Simulation summary

[GGA-PBEsol] alpha-PbO2-type germania (Pbcn), neutral O vacancy, 24-atom cell: mean outward shift of the defect site's first shell of neighbours = -0.054 Å, largest shift of a host atom = 0.348 Å
[GGA-PBE] FeB-type titanium monosilicide, Ta replacing Ti, 25% Ta: lattice constant a = 6.513 Å, lattice constant b = 3.672 Å, lattice constant c = 5.017 Å, mean distance from the doped site to its 7 nearest neighbours = 2.653 Å, change in volume per atom = 0.529 %
[PBE+D3(BJ)] LiAuI4 (P21/c): mean spacing of the layers = 6.369 Å
[GGA-PBE] tetragonal WSi2 (I4/mmm), (001) surface, 7.8 Å film (remark: doubtful: it includes the strain energy of another functional's geometry): surface energy = 2.46 J/m2
[GGA-PBE] Pd5PtGe3 (Amm2): density of states within about 0.4 eV of the Fermi level = 0.250 states/eV per atom, energy of mixing from Pt2Ge and Pd2Ge in the P-62m structure = -15.28 meV/atom
[HSE06@PBE] Al2GaSbAs2 (I-4m2): theoretical band gap = 1.66 eV
[PET-OMat-S+D3(BJ) (machine-learned potential)] HgZnO2 (P3m1), (11-20) surface, 10.0 Å film: surface energy = 0.55 J/m2
[GGA-PBEsol] galena (lead(II) sulfide) (Fm-3m), (0 0 1) face, 15.0 Å film (remark: doubtful: it includes the strain energy of another functional's geometry): surface energy = 0.26 J/m2
[GGA-PBEsol] Ga7AlP2As6 (Cm): mean electron mass = 0.06 m_e
[GGA-PBE] Ta3Mo3C4Si2 (P-3m1), V substituting for Mo (3-fold site), 16.7% V: density of states within about 0.4 eV of the Fermi level = 0.565 states/eV per atom
[GGA-PBE] CoN (F-43m): volume = 9.7 Å³/atom
[r²SCAN] Si5C (I-4m2), neutral C vacancy, 54-atom cell: density of states within about 0.4 eV of the Fermi level = 0.107 states/eV per atom
[PBE+D3(BJ)] MgO (Fm-3m), (110) surface, 4.5 Å film (remark: doubtful: it includes the strain energy of another functional's geometry): surface energy = 2.90 J/m2; vs measured: MgO (Fm-3m): surface energy = 1.2 J/m² (298 K)
[HSE06@PBE] AlGaP2, thin (11-20)-oriented layer, about 8 Å thick ({110} on the underlying cubic axes), with As for the outermost P: electron affinity = 3.91 eV
[PET-OMat-S (machine-learned potential)] tetragonal platinum(II) oxide (1 0 1), 10.7 Å film: surface energy = 0.83 J/m2
[optB86b-vdW] nickel germanide (NiGe), thin (001)-oriented layer, about 9 Å thick, with Si for the outermost Ge: work function = 4.58 eV